First-principles data

| crystal | space group | method | mean first-shell distance at the Te site [Å] |
|---|---|---|---|
| monoclinic SnZnCs$_{6}$Te$_{6}$ | Cm, no. 8 | DFT-PBEsol | 2.733 |